Calculated properties

ZrPbO4 (space group I-4m2) by DFT (r2SCAN) (remark: without LO-TO splitting) => highest Γ-point phonon frequency 658 cm^-1
Cd2Mg2SeTe3 (space group R3m) by DFT (r2SCAN) (remark: without LO-TO splitting) => highest Γ-point phonon frequency 276 cm^-1
LaIrH6 (space group R-3m), -2.4% biaxial strain in the (11-20) plane by r2SCAN+D3(BJ) (remark: without LO-TO splitting) => highest Γ-point phonon frequency 2180 cm^-1
Ta3NbVN5 (space group P3m1) by MACE-MPA-0 (machine-learned potential) (remark: without LO-TO splitting) => highest Γ-point phonon frequency 551 cm^-1
Pb2Sn2HgS5 (space group Cm) by DFT (r2SCAN) (remark: without LO-TO splitting) => highest Γ-point phonon frequency 330 cm^-1
NbRu2 (space group Fd-3m) by SG4 (remark: without LO-TO splitting) => highest Γ-point phonon frequency 313 cm^-1
Mg2HfZrPt4 (space group P4/mmm) by PET-MAD-S 1.6 (machine-learned potential) (remark: without LO-TO splitting) => highest Γ-point phonon frequency 282 cm^-1
LaAuAgGe2 (space group I-4m2) by DFT-PBEsol (remark: without LO-TO splitting) => highest Γ-point phonon frequency 253 cm^-1
TlVF6 (space group R-3m) by DFT (r2SCAN) (remark: without LO-TO splitting) => highest Γ-point phonon frequency 661 cm^-1
MgCd3S3Se (space group P3m1) by DFT-PBEsol (remark: without LO-TO splitting) => highest Γ-point phonon frequency 316 cm^-1
Pt2Cd3 (space group P-3m1) by HSE03 (remark: without LO-TO splitting) => highest Γ-point phonon frequency 173 cm^-1
PdPtAgAl (space group I4/mmm), same cell size and shape as PdPtAgGa by DFT-PBEsol (remark: without LO-TO splitting) => highest Γ-point phonon frequency 347 cm^-1
pyrite-type SnO2 (space group Pa-3), strained +2.25% in shear between [110] and [001] by HISS (remark: without LO-TO splitting) => highest Γ-point phonon frequency 705 cm^-1 [observed: unstrained SnO2 (rutile, P42/mnm): highest zone-centre phonon = 777 cm⁻¹ (single crystal, B2g mode)]
Ge2Si5C (space group Pmm2) by DFT (r2SCAN) (remark: without LO-TO splitting) => highest Γ-point phonon frequency 715 cm^-1
TaMo3 (space group Immm), strained +1.5% in shear between [010] and [001] by EAM (force field) (remark: without LO-TO splitting) => highest Γ-point phonon frequency 260 cm^-1
W2TaAl3 (space group Cmmm) by hybrid DFT (HSE06) (remark: without LO-TO splitting) => highest Γ-point phonon frequency 346 cm^-1